Simulation summary

formula  symmetry  functional  density of states within about 0.4 eV of the Fermi level [states/eV per atom]
Ni$_{3}$N  P6$_{3}$22  r²SCAN+rVV10  0.644